Computed values

| Formula | Space group | Case | Method | Result |
|---|---|---|---|---|
| trigonal Fe2MnNi9 | P-3m1 | -1.5% isotropic strain within the (0001) plane | SevenNet-l3i5 (machine-learned potential) | E(ε) − E(0) 6.296 meV/atom; mean in-plane normal stress in the tension-positive convention -6.300 GPa |
| cubic BiMnO6Sr2 | Fm-3m | - | PBE+U | E_form -2.3 eV atom⁻¹ |